Simulation summary

Al2PAs in R3m, S substituting for P, 1 in 7
functional: GGA-PBEsol
substitution energy: 0.25 eV

ThRu₂Ge₂ in #139, point defect Sn_Ge, substitution level 1/10
functional: GGA-PBEsol
substitution energy: 1.09 eV

HfSeTe, point defect Cl_Te in a sheet, substitution level 1/12
functional: GGA-PBEsol
remark: doubtful
substitution energy: -1.26 eV

Mg₄HfN₄ in #215, point defect O_N, substitution level 1/16
functional: GGA-PBEsol
substitution energy: -1.80 eV

MnP-type platinum silicide, point defect Pd_Pt, substitution level 1/16
functional: LDA
remark: doubtful: it includes the strain energy of another functional's geometry
substitution energy: 0.15 eV

GaBAs₂ in #160, point defect Al_Ga, substitution level 1/7
functional: r²SCAN
remark: doubtful: it includes the strain energy of another functional's geometry
substitution energy: -0.21 eV

GeSi₅ in #119, point defect P_Si (site 1 of 3), substitution level 1/25
functional: LDA
remark: doubtful: it includes the strain energy of another functional's geometry
substitution energy: 0.23 eV

W2SSe3 in P3m1, As substituting for Se (site 2 of 3), 1 in 12
functional: optB88-vdW
remark: doubtful: it includes the strain energy of another functional's geometry
substitution energy: 1.39 eV

D022 TiAl3 in I4/mmm, Hf substituting for Ti, 1 in 9
functional: GGA-PBEsol
substitution energy: 0.12 eV

cubic Laves phase yttrium dialuminide, point defect Ge_Al, substitution level 1/16
functional: r²SCAN
substitution energy: -0.08 eV

MnCoB₄ in #25, point defect Ga_Co, substitution level 1/4
functional: MACE-MPA-0 (machine-learned potential)
substitution energy: 2.42 eV

Si₄C₃Ge in #38, point defect P_Ge, substitution level 1/4
functional: r²SCAN
substitution energy: -1.71 eV

In₂GaAsSb₂ in #156, point defect Te_Sb (next to 1 Ga and 3 In), substitution level 1/8
functional: GGA-PBE
remark: doubtful: it includes the strain energy of another functional's geometry
substitution energy: -0.33 eV

TaMoS₃Se in #156, point defect P_S (site 1 of 3), substitution level 1/12
functional: PET-OMat-S (machine-learned potential)
remark: doubtful: it includes the strain energy of another functional's geometry
substitution energy: 1.85 eV

FeCo3 in P-6m2, Ga substituting for Fe, 1 in 9
functional: GGA-PBEsol
substitution energy: -0.83 eV

MgZnSnGeO₆ in #146, point defect Ag_Mg, substitution level 1/4
functional: PW91
remark: doubtful: it includes the strain energy of another functional's geometry
substitution energy: 6.72 eV